DFT results

Within HSE06 hybrid DFT, HfTiBS [P63mc, #186] is found to have an atomic volume of 14.5 A^3/atom.
Within DFT (PBEsol), Mg6In2N [Fm-3m, #225] is found to have a ΔEf of -0.29 eV/atom.
aluminum niobate [Cmmm, #65] (+2% (100) biaxial strain) was studied in MACE-MPA-0+D3(BJ) (machine-learned potential), where its ΔE vs. the undeformed cell equals 13.31 meV/atom and its average in-plane normal stress (+ tensile, − compressive) equals 9.734 GPa.
NiYSe [Amm2, #38] was studied in optPBE-vdW, where its DOS within ~0.4 eV of EF equals 0.525 states/eV per atom.